Calculations on FeRu3O6 [Cmmm] with r2SCAN+U yield a reflectance trough wavelength of 520 nm and a reflectivity at the bottom of the spectral dip of 23 %.
Calculations on Zn3Au4Ba2Ge [P-4m2] with r2SCAN yield a reflectance trough wavelength of 540 nm and a reflectivity at the bottom of the spectral dip of 65 %.
With r2SCAN, we obtain for BaRh2SnP [I4mm] a reflectance trough wavelength of 460 nm and a reflectivity at the bottom of the spectral dip of 38 %.
Calculations on AgPdBa3 [Cmcm] with r2SCAN yield a reflectance trough wavelength of 420 nm and a reflectivity at the bottom of the spectral dip of 30 %.
With r2SCAN, we obtain for SnPdAs2 [C2/m] a reflectance trough wavelength of 580 nm and a reflectivity at the bottom of the spectral dip of 55 %.
With r2SCAN, we obtain for Au2PdLiO4 [C2/m] a reflectance trough wavelength of 420 nm and a reflectivity at the bottom of the spectral dip of 30 %.
Calculations on Ga2Mg4Ba [Cmmm] with r2SCAN yield a reflectance trough wavelength of 480 nm and a reflectivity at the bottom of the spectral dip of 59 %.
Calculations on In2AgSc [P4/mmm] with r2SCAN yield a reflectance trough wavelength of 400 nm and a reflectivity at the bottom of the spectral dip of 48 %.
With r2SCAN, we obtain for Zn2Ni6Zr3 [Im-3m] a reflectance trough wavelength of 740 nm and a reflectivity at the bottom of the spectral dip of 62 %.
With r2SCAN, we obtain for GaPt3Na2 [R-3m] a reflectance trough wavelength of 470 nm and a reflectivity at the bottom of the spectral dip of 51 %.
Calculations on Cu4BaSi2 [I4/mcm] with r2SCAN yield a reflectance trough wavelength of 670 nm and a reflectivity at the bottom of the spectral dip of 36 %.
With r2SCAN, we obtain for AlZnPt2Ni2Ti2 [P-4m2] a reflectance trough wavelength of 490 nm and a reflectivity at the bottom of the spectral dip of 45 %.
With r2SCAN, we obtain for Au10Mg [C2/m] a reflectance trough wavelength of 440 nm and a reflectivity at the bottom of the spectral dip of 42 %.
With r2SCAN, we obtain for PtPd2Ca4 [R-3m] a reflectance trough wavelength of 720 nm and a reflectivity at the bottom of the spectral dip of 55 %.
With r2SCAN, we obtain for Y3P2Se [P-3m1] a reflectance trough wavelength of 750 nm and a reflectivity at the bottom of the spectral dip of 9 %.
With r2SCAN, we obtain for Ir2TaHf [P4/mmm] a reflectance trough wavelength of 640 nm and a reflectivity at the bottom of the spectral dip of 43 %.
With r2SCAN, we obtain for GaSc4S2 [Cmcm] a reflectance trough wavelength of 740 nm and a reflectivity at the bottom of the spectral dip of 45 %.
With r2SCAN, we obtain for Zr2BiP [P63/mmc] a reflectance trough wavelength of 440 nm and a reflectivity at the bottom of the spectral dip of 45 %.
Calculations on MgZrPd2Al2 [P-3m1] with r2SCAN yield a reflectance trough wavelength of 530 nm and a reflectivity at the bottom of the spectral dip of 46 %.
With r2SCAN, we obtain for Al3RhScY2Si2 [Amm2] a reflectance trough wavelength of 540 nm and a reflectivity at the bottom of the spectral dip of 47 %.
Calculations on Al3Ca2Si4 [Cmc2_1] with r2SCAN yield a reflectance trough wavelength of 400 nm and a reflectivity at the bottom of the spectral dip of 62 %.
With r2SCAN, we obtain for AlPdLa2 [R3m] a reflectance trough wavelength of 520 nm and a reflectivity at the bottom of the spectral dip of 53 %.
Calculations on GaZnPt2La [I-4m2] with r2SCAN yield a reflectance trough wavelength of 520 nm and a reflectivity at the bottom of the spectral dip of 36 %.
With r2SCAN, we obtain for InPd4Sc5 [P4/mmm] a reflectance trough wavelength of 440 nm and a reflectivity at the bottom of the spectral dip of 27 %.